DFT results

Formula	System	Functional	Remark	Shortest hafnium–carbon distance, from the molecule to an inhibitor [Å]	Precursor Hf height relative to the top of the undisturbed layer (highest heavy atom) [Å]	q$_{Bader}$ of the adsorbed molecule [e]
a-Si$_3$N$_4$ with 4.3 NH$_2$/nm² and 4.3 NH/nm²	HfCl4 adsorbed on a full inhibitor layer of benzotriazole (bound by benzotriazole + NH2* → C6H4N3* + NH3; 3.4 per nm²), 1.16 nm² periodic slab model	r2SCAN+rVV10	one patch of a glass that a learned potential made; the slab has a lower form	2.93	0.5	-0.06
bare Ru(0001) surface	tetrakis(dimethylamido)hafnium adsorbed on a full inhibitor layer of pyridine (bound by pyridine → pyridine*; 2.5 per nm²), 1.57 nm² periodic slab model	r2SCAN+rVV10	-	3.66	3.5	0.03
bare Mo(110) surface	HfCl4 adsorbed on a full inhibitor layer of pyridine (bound by pyridine → C5H4N* + ½ H2; 4.6 per nm²), 1.54 nm² periodic slab model	r2SCAN+rVV10	-	2.75	1.8	-0.12
bare W(110) surface	HfCl4 adsorbed on a full inhibitor layer of acetic acid (bound by AcOH → C2H3O2* + ½ H2; 7.4 per nm²), less one molecule per cell,, 1.48 nm² periodic slab model	r2SCAN+rVV10	a better pose may have been missed	3.82	3.8	-0.11